First-principles data

When BaGeP in #11 is calculated with r2SCAN+rVV10, the main component Vzz of the EFG tensor at Ba is 7.22 ×10²¹ V/m², the EFG asymmetry (Ba) is 0.11, the magnitude of CQ(Ba) is 41.2 MHz, the maximum barium nuclear quadrupole resonance (NQR) frequency is 20.6 MHz, the main component Vzz of the EFG tensor at Ge is -13.5 ×10²¹ V/m² and the EFG asymmetry (Ge) is 0.02.